the Ge–Ge bond-breaking reaction between HF₂⁻ and Ge(SiH₃)₂(OH)-GeH₃, a cluster model for SiGe, in water (1 M etchant, +3 explicit H2O, direct reaction, no adduct formed) was studied in r2SCAN-D4/SMD//B3LYP-D4 (remark: this method missed its lab check; the change with temperature is unreliable; ωB97M-V's barriers for Ge and SiGe are far above those from measured etch rates), where its log10 of the Eyring rate constant per bond (s⁻¹) at 80 °C and 1 M etchant equals -6.7.